Computed values

When thermal atomic layer deposition of Ir on the (111) face of iridium by successive exposures to dicarbonyl(cyclopentadienyl)iridium(I), O3 and H2 (doses: 10 Pa for 2 s then 100 Pa for 10 s then 100 Pa for 10 s, with 5 s purges) is calculated with a mean-field microkinetic model on RPBE//rev-vdW-DF2 (worse than guessing on published processes) (remark: this model missed its lab check; the precursor already loosens a ligand as it lands; the model has no sink for the precursor's carbon, so any that stays limits growth; etching, with solid C favoured; that may be false, as this functional puts deposition too far uphill; etching may be this functional's error), the net Ir deposition per ALD cycle at 200 °C is -5.8e+06 atoms/nm² and the net Ir deposition per ALD cycle at 300 °C is -5.3e+06 atoms/nm².